Compound; Space group; Case; Theory; Remark; Result
Ca3Cu4Si2; C2/m, No. 12; neutral calcium vacancy (VCa) (13-fold site), 27-atom cell, from the pure elements; DFT-LDA; doubtful: it includes the strain energy of another functional's geometry; E_form 3.25 eV
Hf2TiS2Se4; C2/m, No. 12; -; r2SCAN+D3(BJ); -; computed Eg (direct) 0.475 eV
Y3IrRhPtZn3; P3, No. 143; rhodium-site silver (AgRh), 1 in 6; r2SCAN meta-GGA; -; "a-axis lattice constant 7.204 Å; c lattice constant 3.840 Å; doped-site bond distance d_avg, averaged over the 9 nearest neighbours 2.799 Å; relative change in volume per atom 0.517 %"
LaAu4AgGa2; R-3m, No. 166; -; r2SCAN+D4; -; ΔHf -0.41 eV/atom
GaAl3P2As2; P3m1, No. 156; neutral arsenic antisite on the phosphorus site (AsP) (next to 4 Al), 32-atom cell; DSH; -; "computed widest DOS gap near the Fermi level EF 2.269 eV; computed highest occupied to lowest unoccupied eigenvalue gap 2.269 eV"
Ni3Al8; C2/m, No. 12; nickel-site gold (AuNi) (next to 12 Al), 1 in 9; PET-OMat-S (machine-learned potential); -; substitution energy 0.74 eV
MgZrIrAl; F-43m, No. 216; (110) face, 4.5 Å film; HSEsol; -; electron affinity χ 3.75 eV
Mg2Co2Ge; P4/mbm; -; SevenNet-0 (machine-learned potential); -; "elastic stiffness coefficient c11 145.5 GPa; elastic stiffness coefficient c12 166.8 GPa; elastic stiffness coefficient c13 55.72 GPa; elastic stiffness coefficient c33 115.8 GPa; elastic stiffness coefficient c44 38.40 GPa"
Ga5AlP3Sb3; Pmm2, No. 25; -; r2SCAN meta-GGA; -; "a-axis lattice constant 4.101 Å; cell length b 4.105 Å; c lattice constant 17.36 Å"
Ti2Si3Nb2C7; Cm, No. 8; niobium-site tungsten (WNb) (site 2 of 2), 1 in 6; SG4; -; density of states N(E) averaged over approximately EF ± 0.4 eV 0.311 states/eV per atom
W4Mn5Cr3Ge2Si2; Fmm2, No. 42; -; PBEsol+DMFT; -; computed band-gap energy 0.00 eV
Li6S2Se; I4/mmm; (101) surface, 7.9 Å film; DFT (PBEsol); -; IP 5.03 eV